Computed values

- BeGePAs (11-20) surface [R3m, No. 160], film 9.4 angstroms in thickness: BLYP electron affinity 4.67 eV
- MgZn2O3 [Imm2], (010) surface, 4.8 Å film: HSE06@PBE electron affinity 3.76 eV
- ZnSnN2 [Pca21], (100) surface, 5.9 Å film: PBE+D3(BJ) (remark: doubtful: it includes the strain energy of another functional's geometry) surface energy 1.33 J/m²
- B2 RuAl [Pm-3m], (110) surface, 4.2 Å film: PET-OMat-S (machine-learned potential) surface energy 2.22 J/m²
- ordered Ga0.5Al0.5N (010) surface [Pmc2_1, No. 26], film 5.4 angstroms in thickness: PBEsol mean distance to the nearest neighbour 1.832 Å, distance between the film's outermost nuclei 3.498 Å, shortest distance between two atoms 1.815 Å
- Na4PBr [R-3m, No. 166], S on the Br site, substituted fraction x = 1/4: LDA calculated gap between filled and empty levels 0.000 eV
- Al3PAsSb [P3m1, No. 156], Se on the P site, substituted fraction x = 1/4: PBE0 (remark: doubtful) net spin moment of the cell 0.000 μB, largest spin moment on one atom 0.000 μB
- vanadium nickel telluride (VNi3Te8) [C2/m, No. 12]: r2SCAN+rVV10 density of states within about 0.4 eV of the Fermi level 0.536 states/eV per atom, spin polarisation near the Fermi level 21.26 %, largest spin moment on one atom 1.910 μB